atomic H adsorbed on Si-terminated MnP-type RhSi(011) (axes b < a < c) precovered with 18.9 F per nm² (1.58 nm² cell) was studied in r2SCAN+rVV10//rev-vdW-DF2 (remark: the same calculation in rev-vdW-DF2 missed its lab check on clean surfaces; the surface itself rearranges; the layer rearranges into a lower form than its reference; an adsorbed state may be short-lived; may include a further rebuilding of the surface), where its E_f [reference species: H₂(g)] equals 1.36 eV and its ΔΔE_ads vs. clean surface (positive = weaker binding) equals 1.73 eV. O-vacancy defect near the interface between Al₂SiO₅ and GaN(0001) (2.5 Å into the amorphous Al2SiO5 from interface 2, the N face, (000-1), of GaN against Al2SiO5, at a site bonded to 1 Al + 1 Si, Fermi level at the VBM of GaN, against O2 molecules) was studied in HISS (remark: one site in one model; a nearby site is lower; a lower state of another sort isn't counted; not converged with the cell's size; a lower structure may be missing; not checked against measurements), where its formation energy (q = +2) equals 0.34 eV. SiH3SiH2 adsorbed on Ru/Si-terminated CsCl-type RuSi(110) precovered with 2.1 tmm per nm² (0.97 nm² cell, tmm: trimethylenemethane) was studied in r2SCAN+rVV10//rev-vdW-DF2 (remark: the same calculation in rev-vdW-DF2 missed its lab check on clean surfaces; a bond is so stretched that an adsorbate may be little more than its pieces), where its formation energy (reference species: SiH₄(g), H₂(g)) equals -2.55 eV. Within optB88-vdW//rev-vdW-DF2, SiH2I adsorbed on Ni/Si-terminated NiSi(111) precovered with 1.9 dmap per nm² (1.54 nm² cell, dmap: 1-dimethylamino-2-propoxide) (remark: the same calculation in rev-vdW-DF2 missed its lab check on clean surfaces; the layer has a lower arrangement that the search missed) is found to have a formation energy referenced to gas-phase SiH₄, HI and H₂ of -2.01 eV. Ir(100) with adsorbed CC(O)CCHO was studied in r2SCAN+rVV10//rev-vdW-DF2 (remark: the same calculation in rev-vdW-DF2 missed its lab check), where its formation energy referenced to gas-phase CH₄, H₂O and H₂ equals 5.34 eV. an S vacancy near the interface of an amorphous Al₂O₃ layer on a MoS₂ monolayer (1.5 Å into the monolayer MoS2 from interface 1, at a site bonded to 3 Mo, Fermi level at the VBM of monolayer MoS2, against orthorhombic S8) was studied in HISS (remark: one site in one model; not checked against measurements), where its formation energy (q = +1) equals 3.11 eV, its formation energy (q = 0) equals 3.18 eV and its formation energy (q = -2) equals 6.29 eV. dmap adsorbed on Al/Ni-terminated NiAl(110) precovered with 6.4 O per nm² (0.94 nm² cell, dmap: 1-dimethylamino-2-propoxide) was studied in rev-vdW-DF2 (remark: this method missed its lab check on clean surfaces; the search may have missed a lower arrangement of the layer), where its formation energy relative to CH₄(g), H₂O(g), NH₃(g) and H₂(g) equals 2.30 eV and its ΔΔE_ads vs. clean surface (positive = weaker binding) equals -0.67 eV. OH adsorbed on Rh(211) precovered with 1.7 hfac per nm² (1.78 nm² cell, hfac: hexafluoroacetylacetonate) was studied in RPBE//rev-vdW-DF2 (remark: the same calculation in rev-vdW-DF2 missed its lab check on clean surfaces; the layer has a lower arrangement that the search missed; the search may have missed a lower arrangement of the layer), where its formation energy (reference species: H₂O(g), H₂(g)) equals -0.20 eV. interstitial oxygen near the interface between amorphous Al₂O₃ and bixbyite In₂O₃(001) (2.7 Å into the amorphous Al2O3 from interface 2, bonded to 1 Al + 1 In + 1 O at charge +2, bonded to 2 Al + 2 In at charge -2, Fermi level at the VBM of bixbyite In2O3, against O2 molecules) was studied in HSE (remark: one site in one model; the defect moves or rebonds away from this site; not converged with the cell's size; its depth differs with its charge; not checked against measurements), where its formation energy (q = -1) equals 3.50 eV. Within r²SCAN, Ga on Hf's site near the interface of amorphous HfO2 on amorphous InGaZn4O7 (1.2 Å into the amorphous HfO2 from interface 2, at a site bonded to 6 O, Fermi level at the VBM of amorphous InGaZn4O7, against α-Ga and hcp Hf) (remark: one site in one model; not converged with the cell's size; not checked against measurements) is found to have a formation energy (q = -1) of 6.97 eV. Within RPBE//rev-vdW-DF2, AlH₃I adsorbed on Al/Cu-terminated θ-CuAl₂(101) (remark: the same calculation in rev-vdW-DF2 missed its lab check) is found to have a formation energy referenced to solid Al and gas-phase HI and H₂ of -0.92 eV. a Si vacancy near the interface of nitrided SiO₂ on the polar faces of 4H-SiC (1.3 Å into the 4H-SiC from interface 2, the C face, (000-1), of 4H-SiC against nitrided SiO2, at a site bonded to 2 C + 2 N, Fermi level at the VBM of 4H-SiC, against Si) was studied in HISS (remark: one site in one model; includes a wider rearrangement of the stack; not checked against measurements), where its formation energy (q = 0) equals 5.06 eV, its formation energy (q = -1) equals 7.50 eV and its formation energy (q = -2) equals 10.97 eV. Within RPBE//rev-vdW-DF2, CH₂CH on Al/Rh-terminated RhAl(110) at an initial Al adatom coverage of 15.8 × 10¹⁴ cm⁻² (1.01 nm² cell) (remark: the same calculation in rev-vdW-DF2 missed its lab check on clean surfaces; the surface itself rearranges) is found to have a formation energy (reference species: CH₄(g), H₂(g)) of 2.83 eV and a ΔΔE_ads vs. clean surface (positive = weaker binding) of 0.09 eV. Within r²SCAN, extra N atom at an interstitial site near the amorphous Al₂O₃/amorphous InGaZnO₄ interface (1.1 Å into the amorphous InGaZnO4 from interface 1, bonded to 1 Ga + 2 O at charge +3, bonded to 1 Al + 1 Ga + 1 O + 1 Zn at charge -1, Fermi level at the VBM of amorphous InGaZnO4, against N2 molecules) (remark: one site in one model; not checked against measurements) is found to have a formation energy (q = +2) of 0.38 eV, a formation energy (q = 0) of 2.79 eV and a formation energy (q = -1) of 4.72 eV. Within r²SCAN, V_Si near the Si₄O₅N₂/Si(001) interface (5.1 Å into the Si from interface 1, at a site bonded to 4 Si, Fermi level at the VBM of Si, against Si) (remark: one site in one model; not checked against measurements) is found to have a formation energy (q = -1) of 3.33 eV and a formation energy (q = -2) of 4.35 eV. Within HISS, self-trapped holes (a peroxide at charge +2) in amorphous In-Zn oxide (In:Zn = 5:1) (on atoms within a few Å of an O site at the top of the valence band, originally bonded to In at 2.16 Å, In at 2.16 Å, In at 2.25 Å, In at 2.49 Å, Fermi level at the conduction band minimum, against the perfect film) (remark: a learned potential made the glass; not checked against measurements, and a related check on crystals missed; one site in one model) is found to have a defect formation energy, q = +2 of 3.08 eV. Within HSE, interstitial C near the interface of Al2O3 on 4H-SiC(0001) (3.6 Å into the 4H-SiC from interface 2, the C face, (000-1), of 4H-SiC against Al2O3, bonded to 1 C + 3 Si at charge +2, bonded to 1 C + 3 Si at charge -2, Fermi level at the VBM of 4H-SiC, against graphite) (remark: one site in one model; not converged with the cell's size; not checked against measurements) is found to have a formation energy (q = 0) of 3.67 eV. Within optB88-vdW//rev-vdW-DF2, the CoH(PF₃)₃ adsorbate on the Co/Si-terminated CoSi₂(110) facet (remark: the same calculation in rev-vdW-DF2 missed its lab check) is found to have an E_f (vs. Co(s), HF(g), PH₃(g), H₂(g)) of -8.14 eV. Ga on Al's site near the interface of amorphous Al2O3 on amorphous InGaZn4O7 (1.8 Å into the amorphous Al2O3 from interface 2, at a site bonded to 5 O, Fermi level at the VBM of amorphous InGaZn4O7, against α-Ga and fcc Al) was studied in HISS (remark: one site in one model; not converged with the cell's size; a hybrid's energy for a metal is a doubtful reference; not checked against measurements), where its formation energy (q = +2) equals 0.84 eV. interstitial O in non-crystalline Ga-Zn oxide of metal ratio Ga:Zn = 1:1 (at a site where it rests at charge 0 as a peroxide ion, with O bonded to Zn at 1.96 Å, Zn at 2.07 Å, and O bonded to Zn at 2.03 Å, Zn at 2.16 Å, Zn at 2.19 Å, Zn at 2.42 Å, Fermi level at the conduction band minimum, against ½O2) was studied in HSE06 (relaxed in HSE06) (remark: a learned potential made the glass; not checked against measurements, and a related check on crystals missed; one site in one model; may include the glass's own relaxation), where its defect formation energy, q = 0 equals 0.87 eV and its defect formation energy, q = -2 equals -2.33 eV. Within r²SCAN, an O vacancy near the interface of Hf₀.₅Zr₀.₅O₂/SiO₂ on the Si(001) substrate (4.6 Å into the amorphous Hf0.5Zr0.5O2 from interface 2, the first interface of SiO2 with Hf0.5Zr0.5O2, at a site bonded to 2 Hf + 1 Zr, Fermi level at the VBM of Si, against O2 molecules) (remark: one site in one model; a nearby site is lower; a lower state of another sort isn't counted; not checked against measurements) is found to have a formation energy (q = 0) of 6.25 eV. Within HSE, an intact N₂ molecule in the interstitial space of amorphous In–Ga–Zn oxide (In/Ga/Zn = 2/1/2) (at a site beside a void where it rests at charge 0 as an N2 molecule, with N bonded to no metal, and N bonded to no metal, Fermi level at the conduction band minimum, against N2 gas) (remark: a learned potential made the glass; not checked against measurements; without dispersion; one site in one model; includes a lasting rearrangement of the glass) is found to have a defect formation energy, q = 0 of 1.47 eV. Ti(CH3CH(CH3)O)3 adsorbed on Si/Ti-terminated C54-TiSi2(131) (axes a < b < c) was studied in rev-vdW-DF2 (remark: this method missed its lab check), where its E_f (vs. Ti(s), CH₄(g), H₂O(g), H₂(g)) equals -1.08 eV. Within HSE, an N vacancy near the interface of SiO2 on Si3N4 (model 2) (2.2 Å into the amorphous Si3N4 from interface 2, at a site bonded to 3 Si, Fermi level at the VBM of amorphous Si3N4, against N2 molecules) (remark: one site in one model; not checked against measurements) is found to have a formation energy (q = +1) of 0.62 eV, a formation energy (q = 0) of 3.70 eV, a formation energy (q = -1) of 6.30 eV and a formation energy (q = -2) of 10.84 eV.